Relaxed structures from a DFT study of Co(tmeda)Cl2 adsorbed on Co/Si-terminated CoSi(100) precovered with 10.2 H per nm²

They can include metastable forms and reference structures, such as a clean host or a free molecule. Learned potentials proposed many of the starting structures, and made any amorphous part.

A slab (C6Cl2Co65H32N2Si64), relaxed in rev-vdW-DF2 with the first 64 atoms held:
171
Lattice="12.4992 0 0 0 12.4992 0 0 0 27.5" pbc="T T F"
Co 0 2.219 6
Co 6.25 2.219 6
Co 3.125 5.344 6
Co 9.374 5.344 6
Co 0 8.469 6
Co 6.25 8.469 6
Co 3.125 11.594 6
Co 9.374 11.594 6
Si 0.983 0 6.055
Si 7.232 0 6.055
Si 4.107 3.125 6.055
Si 10.357 3.125 6.055
Si 0.983 6.25 6.055
Si 7.232 6.25 6.055
Si 4.107 9.374 6.055
Si 10.357 9.374 6.055
Si 4.687 0.58 6.874
Si 10.937 0.58 6.874
Co 2.468 1.562 6.929
Co 8.718 1.562 6.929
Si 1.562 3.704 6.874
Si 7.812 3.704 6.874
Co 5.593 4.687 6.929
Co 11.842 4.687 6.929
Si 4.687 6.829 6.874
Si 10.937 6.829 6.874
Co 2.468 7.812 6.929
Co 8.718 7.812 6.929
Si 1.562 9.954 6.874
Si 7.812 9.954 6.874
Co 5.593 10.937 6.929
Co 11.842 10.937 6.929
Co 4.687 2.468 8.21
Co 10.937 2.468 8.21
Co 1.562 5.593 8.21
Co 7.812 5.593 8.21
Co 4.687 8.718 8.21
Co 10.937 8.718 8.21
Co 1.562 11.842 8.21
Co 7.812 11.842 8.21
Si 0.58 1.562 8.264
Si 6.829 1.562 8.264
Si 3.704 4.687 8.264
Si 9.954 4.687 8.264
Si 0.58 7.812 8.264
Si 6.829 7.812 8.264
Si 3.704 10.937 8.264
Si 9.954 10.937 8.264
Co 5.344 0 9.138
Co 11.594 0 9.138
Si 3.125 0.983 9.084
Si 9.374 0.983 9.084
Co 2.219 3.125 9.138
Co 8.469 3.125 9.138
Si 0 4.107 9.084
Si 6.25 4.107 9.084
Co 5.344 6.25 9.138
Co 11.594 6.25 9.138
Si 3.125 7.232 9.084
Si 9.374 7.232 9.084
Co 2.219 9.374 9.138
Co 8.469 9.374 9.138
Si 0 10.357 9.084
Si 6.25 10.357 9.084
Co 0 2.204 10.408
Co 6.246 2.21 10.415
Co 3.123 5.339 10.423
Co 9.38 5.33 10.423
Co 0.011 8.462 10.421
Co 6.262 8.476 10.447
Co 3.127 11.6 10.437
Co 9.356 11.578 10.439
Si 7.233 0.01 10.496
Si 4.107 3.139 10.471
Si 10.364 3.121 10.485
Si 0.99 6.245 10.476
Si 7.242 6.272 10.454
Si 4.114 9.395 10.493
Si 10.37 9.376 10.484
Si 0.984 12.49 10.466
Si 10.926 0.55 11.285
Si 4.694 0.571 11.319
Co 2.48 1.55 11.323
Si 1.562 3.678 11.278
Si 7.81 3.69 11.274
Co 5.601 4.693 11.306
Si 4.681 6.805 11.323
Si 10.956 6.821 11.277
Co 2.494 7.783 11.308
Co 8.76 7.804 11.328
Si 1.572 9.933 11.29
Co 8.713 1.565 11.389
Co 11.864 4.675 11.359
Si 7.814 9.94 11.361
Co 11.869 10.917 11.363
Co 5.62 10.954 11.362
Co 11.012 2.432 12.619
Co 4.689 2.517 12.593
Co 1.622 5.543 12.631
Co 7.826 5.581 12.567
Co 4.669 8.704 12.603
Co 1.589 11.838 12.635
Si 0.582 1.481 12.701
Si 6.768 1.548 12.743
Si 9.957 4.655 12.746
Si 6.818 7.77 12.721
Co 11.019 8.691 12.655
Si 9.927 10.833 12.722
Co 7.819 11.865 12.715
Si 3.744 4.64 12.849
Si 0.64 7.714 12.767
Si 3.744 10.879 12.851
Si 3.175 0.931 13.441
Si 6.275 4.042 13.416
Co 2.162 9.273 13.419
Si 9.446 0.911 13.504
Co 2.132 3.021 13.491
Si 0.058 4.041 13.515
Co 5.333 6.144 13.546
Co 11.573 6.167 13.479
Si 9.46 7.121 13.459
Si 3.192 7.192 13.504
Co 8.488 9.203 13.515
Si 0.104 10.277 13.544
Co 11.497 12.376 13.495
Co 5.248 0.003 13.587
Co 8.461 3.099 13.558
Si 6.209 10.401 13.556
H 8.199 6.098 14.033
H 11.417 2.917 14.107
H 1.939 6.008 14.086
H 11.411 9.198 14.121
H 1.902 12.262 14.095
H 8.258 12.246 14.165
H 9.397 4.021 14.362
H 2.404 1.952 14.607
H 11.791 5.114 14.647
H 10.699 0.383 14.713
H 8.821 1.967 14.655
H 1.343 3.519 14.711
H 7.503 3.579 14.664
H 1.303 9.514 14.705
H 11.905 11.331 14.669
H 11.648 6.923 14.755
Co 6.304 8.581 14.786
H 3.983 10.634 15.54
H 6.294 2.173 15.687
Cl 6.096 6.343 15.674
Cl 8.3 9.158 15.741
H 7.426 0.79 15.796
H 3.082 8.522 15.845
N 5.374 0.282 15.852
H 4.017 1.889 16.063
H 6.591 11.09 16.115
H 3.27 0.273 16.22
C 6.482 1.206 16.164
C 4.159 0.875 16.454
C 4.534 10.517 16.488
N 4.983 9.108 16.561
C 5.678 11.512 16.558
H 4.006 7.229 16.681
C 3.752 8.295 16.684
H 6.559 1.354 17.259
H 3.816 10.701 17.314
H 4.274 0.93 17.554
H 3.231 8.548 17.627
H 5.905 11.757 17.616
C 5.77 8.898 17.8
H 6.694 9.484 17.78
H 6.033 7.837 17.878
H 5.166 9.19 18.681
